Simulation summary

Task: estimate the r2SCAN+U result for tetragonal ZrNiZnO5 in P4/nmm.
Answer: cell volume per atom 13.6 A^3/atom